Task: estimate the r2SCAN+rVV10 result for C6H7N3O in C2/c.
Answer: electron DOS mass mde 9.9 m0, CB effective density of states at 300 K 7.8e+20 cm^-3, ΔE to next CB 0.00 eV, hole mass 26 m0, m*_DOS,h 21 m0 and valence band effective density of states Nv at 300 K 2.4e+21 cm^-3

Q: What does r2SCAN+rVV10 give for Cs2NaGdAt6 in Fm-3m?
A: The electron DOS mass mde is 25 m0, the CB effective density of states at 300 K is 3.2e+21 cm^-3, the energy offset of the next same-spin conduction band is 0.04 eV, the E_CBM(opposite spin) − E_CBM is 0.70 eV, the hole mass is 1.1 m0 and the m*_DOS,h is 4.1 m0.

Task: estimate the r2SCAN+rVV10 result for K2AcNpSe4 in P2/m.
Answer: electron DOS mass mde 0.94 m0, CB effective density of states at 300 K 2.3e+19 cm^-3, energy offset of the next same-spin conduction band 0.08 eV, hole mass 0.95 m0, m*_DOS,h 3.4 m0 and valence band effective density of states Nv at 300 K 1.5e+20 cm^-3

Task: estimate the DFT (r2SCAN) result for Pr4CuO7 in C2/m.
Answer: electron DOS mass mde 5.3 m0, CB effective density of states at 300 K 3.1e+20 cm^-3, energy offset of the next same-spin conduction band 1.86 eV, hole mass 0.79 m0, m*_DOS,h 3.0 m0 and valence band effective density of states Nv at 300 K 1.3e+20 cm^-3

Task: estimate the r2SCAN+rVV10 result for Rb2SmYTe4 in P2/m.
Answer: electron DOS mass mde 1.2 m0, CB effective density of states at 300 K 3.4e+19 cm^-3, ΔE to next CB 0.01 eV, hole mass 0.54 m0, m*_DOS,h 1.1 m0 and valence band effective density of states Nv at 300 K 2.8e+19 cm^-3

Task: estimate the DFT (r2SCAN) result for orthorhombic tantalum(V) nitride.
Answer: electron DOS mass mde 0.81 m0, CB effective density of states at 300 K 1.8e+19 cm^-3, ΔE to next CB 0.43 eV, hole mass 0.62 m0, m*_DOS,h 0.98 m0 and valence band effective density of states Nv at 300 K 2.4e+19 cm^-3

Q: What does r2SCAN+rVV10 give for potassium hexaiodoplatinate in P4/mnc?
A: The electron DOS mass mde is 1.3 m0, the CB effective density of states at 300 K is 3.5e+19 cm^-3, the ΔE to next CB is 0.00 eV, the hole mass is 1.7 m0, the m*_DOS,h is 6.3 m0 and the valence band effective density of states Nv at 300 K is 3.9e+20 cm^-3.

Task: estimate the r2SCAN+rVV10 result for C16H14N2O4S in P-1.
Answer: electron DOS mass mde 12 m0, CB effective density of states at 300 K 1.1e+21 cm^-3, ΔE to next CB 0.00 eV, hole mass 8.2 m0, m*_DOS,h 9.4 m0 and valence band effective density of states Nv at 300 K 7.2e+20 cm^-3

Task: estimate the r2SCAN+rVV10 result for indium monotelluride in P63/mmc.
Answer: electron DOS mass mde 0.62 m0, CB effective density of states at 300 K 1.2e+19 cm^-3, ΔE to next CB 0.48 eV, hole mass 0.26 m0, m*_DOS,h 0.48 m0 and valence band effective density of states Nv at 300 K 8.4e+18 cm^-3
In the lab, InTe (tetragonal, I4/mcm) shows a hole mass of 0.26 m_e.

Task: estimate the DFT (r2SCAN) result for ScSbO4 in P21/c.
Answer: electron DOS mass mde 0.49 m0, CB effective density of states at 300 K 8.7e+18 cm^-3, ΔE to next CB 0.93 eV, hole mass 1.9 m0, m*_DOS,h 1.9 m0 and valence band effective density of states Nv at 300 K 6.5e+19 cm^-3

Q: What does DFT (r2SCAN) give for RbNa2Pu2O7 in Cmcm?
A: The electron DOS mass mde is 3.2 m0, the CB effective density of states at 300 K is 1.4e+20 cm^-3, the energy offset of the next same-spin conduction band is 0.00 eV, the E_CBM(opposite spin) − E_CBM is 0.74 eV, the hole mass is 4.9 m0 and the m*_DOS,h is 5.2 m0.

Task: estimate the DFT (r2SCAN) result for Zn3Ga2(SeO3)6 in P21/c.
Answer: electron DOS mass mde 10 m0, CB effective density of states at 300 K 8e+20 cm^-3, ΔE to next CB 0.00 eV, hole mass 4.6 m0, m*_DOS,h 4.6 m0 and valence band effective density of states Nv at 300 K 2.5e+20 cm^-3

Task: estimate the DFT (r2SCAN) result for SrIn2F6 in C2/c.
Answer: electron DOS mass mde 2.8 m0, CB effective density of states at 300 K 1.2e+20 cm^-3, ΔE to next CB 1.52 eV, hole mass 4.1 m0, m*_DOS,h 6.6 m0 and valence band effective density of states Nv at 300 K 4.2e+20 cm^-3

Task: estimate the r2SCAN+rVV10 result for Tl2BiPuSe4 in P2/m.
Answer: electron DOS mass mde 0.48 m0, CB effective density of states at 300 K 8.3e+18 cm^-3, energy offset of the next same-spin conduction band 0.17 eV, hole mass 29 m0, m*_DOS,h 13 m0 and valence band effective density of states Nv at 300 K 1.1e+21 cm^-3

Task: estimate the DFT (r2SCAN) result for Cd4Be3Si3O12Se in P-43n.
Answer: electron DOS mass mde 0.42 m0, CB effective density of states at 300 K 6.7e+18 cm^-3, ΔE to next CB 1.70 eV, hole mass 8.4 m0, m*_DOS,h 22 m0 and valence band effective density of states Nv at 300 K 2.5e+21 cm^-3

Task: estimate the DFT (r2SCAN) result for ZnIn2SnP4 in I-42m.
Answer: electron DOS mass mde 0.093 m0, CB effective density of states at 300 K 7.1e+17 cm^-3, ΔE to next CB 0.68 eV, hole mass 0.44 m0, m*_DOS,h 1.1 m0 and valence band effective density of states Nv at 300 K 3e+19 cm^-3

Q: What does r2SCAN+U give for Na2Co(PO4)F in P63/m?
A: The electron DOS mass mde is 45 m0, the CB effective density of states at 300 K is 7.7e+21 cm^-3, the energy offset of the next same-spin conduction band is 0.00 eV, the hole mass is 8.6 m0, the m*_DOS,h is 9.7 m0 and the valence band effective density of states Nv at 300 K is 7.5e+20 cm^-3.

Task: estimate the DFT (r2SCAN) result for PrY3S6 in P21/m.
Answer: electron DOS mass mde 0.83 m0, CB effective density of states at 300 K 1.9e+19 cm^-3, ΔE to next CB 0.59 eV, hole mass 0.77 m0, m*_DOS,h 1.0 m0 and valence band effective density of states Nv at 300 K 2.5e+19 cm^-3

Q: What does DFT (r2SCAN) give for KTbCr2O8 in P212121?
A: The electron DOS mass mde is 16 m0, the CB effective density of states at 300 K is 1.6e+21 cm^-3, the ΔE to next CB is 0.00 eV, the hole mass is 20 m0, the m*_DOS,h is 13 m0 and the valence band effective density of states Nv at 300 K is 1.1e+21 cm^-3.

Q: What does r2SCAN+rVV10 give for TlCuAsBr6 in C2?
A: The electron DOS mass mde is 3.7 m0, the CB effective density of states at 300 K is 1.8e+20 cm^-3, the energy offset of the next same-spin conduction band is 1.81 eV, the hole mass is 1.6 m0, the m*_DOS,h is 2.6 m0 and the valence band effective density of states Nv at 300 K is 1.1e+20 cm^-3.

Task: estimate the r2SCAN+rVV10 result for FrRbAg2Te2 in P-3m1.
Answer: electron DOS mass mde 0.13 m0, CB effective density of states at 300 K 1.2e+18 cm^-3, ΔE to next CB 0.63 eV, hole mass 0.39 m0, m*_DOS,h 1.0 m0 and valence band effective density of states Nv at 300 K 2.5e+19 cm^-3

Q: What does r2SCAN+rVV10 give for C2H6Se2 in Fdd2?
A: The electron DOS mass mde is 4.3 m0, the CB effective density of states at 300 K is 2.2e+20 cm^-3, the ΔE to next CB is 0.25 eV, the hole mass is 1.9 m0, the m*_DOS,h is 4.8 m0 and the valence band effective density of states Nv at 300 K is 2.6e+20 cm^-3.

Task: estimate the DFT (r2SCAN) result for KIr(HF2)F4 in P1.
Answer: electron DOS mass mde 16 m0, CB effective density of states at 300 K 1.6e+21 cm^-3, energy offset of the next same-spin conduction band 2.10 eV, E_CBM(opposite spin) − E_CBM 1.72 eV, hole mass 13 m0 and m*_DOS,h 16 m0

Task: estimate the DFT (r2SCAN) result for FrPbF5 in Imma.
Answer: electron DOS mass mde 0.84 m0, CB effective density of states at 300 K 1.9e+19 cm^-3, ΔE to next CB 1.44 eV, hole mass 2.6 m0, m*_DOS,h 2.4 m0 and valence band effective density of states Nv at 300 K 9.2e+19 cm^-3

Task: estimate the r2SCAN+U+rVV10 result for MnPuCl5 in C2/c.
Answer: electron DOS mass mde 13 m0, CB effective density of states at 300 K 1.2e+21 cm^-3, energy offset of the next same-spin conduction band 0.00 eV, E_CBM(opposite spin) − E_CBM 1.60 eV, hole mass 28 m0 and m*_DOS,h 13 m0

Q: What does DFT (r2SCAN) give for CdZn3Al8S16 in R3m?
A: The electron DOS mass mde is 0.85 m0, the CB effective density of states at 300 K is 2e+19 cm^-3, the ΔE to next CB is 0.00 eV, the hole mass is 1.1 m0, the m*_DOS,h is 5.5 m0 and the valence band effective density of states Nv at 300 K is 3.2e+20 cm^-3.

Q: What does r2SCAN+U give for K2Mn3V2O8(CO3) in P63/m?
A: The electron DOS mass mde is 13 m0, the CB effective density of states at 300 K is 1.2e+21 cm^-3, the energy offset of the next same-spin conduction band is 0.01 eV, the hole mass is 4.8 m0, the m*_DOS,h is 4.9 m0 and the valence band effective density of states Nv at 300 K is 2.7e+20 cm^-3.

Task: estimate the DFT (r2SCAN) result for Na2CoAuH6 in P-3m1.
Answer: electron DOS mass mde 1.3 m0, CB effective density of states at 300 K 3.5e+19 cm^-3, ΔE to next CB 1.43 eV, hole mass 1.3 m0, m*_DOS,h 2.3 m0 and valence band effective density of states Nv at 300 K 8.5e+19 cm^-3

Task: estimate the DFT (r2SCAN) result for BiGaSnO5 in C2/c.
Answer: electron DOS mass mde 1.2 m0, CB effective density of states at 300 K 3.5e+19 cm^-3, ΔE to next CB 1.62 eV, hole mass 1.8 m0, m*_DOS,h 2.9 m0 and valence band effective density of states Nv at 300 K 1.2e+20 cm^-3

Task: estimate the r2SCAN+rVV10 result for PbIn2ThTe4 in P2/m.
Answer: electron DOS mass mde 2.3 m0, CB effective density of states at 300 K 9e+19 cm^-3, ΔE to next CB 0.18 eV, hole mass 0.31 m0, m*_DOS,h 0.47 m0 and valence band effective density of states Nv at 300 K 8e+18 cm^-3

Q: What does DFT (r2SCAN) give for CaGaO(BO3) in Ccc2?
A: The electron DOS mass mde is 0.52 m0, the CB effective density of states at 300 K is 9.4e+18 cm^-3, the ΔE to next CB is 1.85 eV, the hole mass is 17 m0, the m*_DOS,h is 20 m0 and the valence band effective density of states Nv at 300 K is 2.3e+21 cm^-3.

Task: estimate the r2SCAN+rVV10 result for HgCl in I4/mmm.
Answer: electron DOS mass mde 1.1 m0, CB effective density of states at 300 K 2.8e+19 cm^-3, ΔE to next CB 3.72 eV, hole mass 1.1 m0, m*_DOS,h 4.7 m0 and valence band effective density of states Nv at 300 K 2.5e+20 cm^-3